Calculated properties

Sc$_4$GeSe$_3$ (P2/c) was studied in r2SCAN meta-GGA, where its theoretical E$_{gap}$ equals 0.00 eV.
Ba$_4$O$_3$ (R$\bar{3}$m) was studied in MACE-MPA-0 (machine-learned potential) (remark: without LO-TO splitting), where its highest optical phonon frequency at Γ equals 276 cm-1.
Within TASK, AgMnInTe3 (Cm) (spins up-up-down) is found to have a maximum local spin moment of 4.395 Bohr magnetons.
Within DFT (PBEsol), Li$_2$HgSiS$_3$Se (Cm) is found to have a calculated density of 4.124 g/cm³, an average nearest-neighbour interatomic distance of 2.270 Å, an a-axis length of 7.846 Å, a cell length b of 7.752 Å, a unit-cell parameter c of 6.743 Å and a lattice parameter β (conventional cell) of 124.9 degrees.
Within HSE03, Sr$_2$AuO$_2$I (R$\bar{3}$m) (using the Ba$_2$AuO$_2$I cell parameters) is found to have a theoretical E$_g$^dir of 3.453 eV.
LuCuO2 (P63/mmc) was studied in BEEF-vdW, where its electron effective mass m* equals 0.63 mₑ.
Within MACE-MPA-0 (machine-learned potential), MgZn$_2$O$_3$ (P$\bar{3}$m1) (+1.6% isotropic strain within the (0001) plane) is found to have a volume of 10.2 Å3/atom.
Within Stillinger-Weber (force field), Cd$_2$ZnS$_2$Te (P3m1) (uniaxial strain ε = +1.5% along [1$\bar{1}$00]) is found to have a strain energy of 1.599 meV/atom and a tension-positive uniaxial stress of 1.341 GPa.
Within r2SCAN meta-GGA, Zr$_5$BSn$_3$ (P6$_3$/mcm) is found to have an a-axis length of 8.552 Å, a unit-cell parameter c of 5.831 Å, a calculated density of 7.401 g/cm³, an average nearest-neighbour interatomic distance of 2.722 Å, a shortest Sn–neighbor distance in the first coordination shell of 2.967 Å and a distance from tin to the furthest atom in its first coordination sphere of 3.711 Å.
Within OFR2, TaWMoN3 (R3) (+0.75% uniaxial strain along [0001]) is found to have a mean density of states in a window of roughly ±0.4 eV centred on E$_F$ of 0.432 states/eV per atom.
SnPtO4 (Cmmm) (+1.5% biaxial strain in the (100) plane) was studied in HSE06 hybrid DFT, where its theoretical E$_g$^dir equals 1.392 eV, its strain energy equals 9.508 meV/atom and its mean in-plane normal stress in the tension-positive convention equals 8.616 GPa.
Mo$_2$TaNbAs$_6$ (Cm) was studied in HSE06 hybrid DFT, where its mean density of states in a window of roughly ±0.2 eV centred on E$_F$ equals 0.330 states/eV per atom.